- LiSbSi2O6 (C2/c): r2SCAN+rVV10 computed band gap 4.05 eV
- RbSn2Cl5 (I4/mcm): DD-r2SCANH with spin-orbit coupling computed band gap 4.68 eV